crystal, system, method, remark, energy of the final state relative to the neutral dangling bond alone and HCl in the gas [eV]
Ga dangling-bond centre with two As and one O neighbours near the interface of Al2O3 and cation-terminated In0.5Ga0.5As(001), "0.5 Å into the In0.5Ga0.5As from interface 1, the upper cation-terminated (001) face of In0.5Ga0.5As against Al2O3, total charge 0, reaction: among the atoms of Ga• + HCl, a step that breaks As-In, In-O, O-Al and Cl-H and forms In-O, In-Cl, Ga-H and Al-O", HISS, one path at one site in one model; not checked against measurements, -0.58